Computed values

Q: What does r2SCAN meta-GGA give for nitrogen at an interstitial site in LaY2Co (Pnma, no. 62) (remark: in a cell of 16 atoms)?
A: The N binding energy (one added atom) is 3.26 eV and the V(host + one N atom) − V(host) is 0.3 Å³.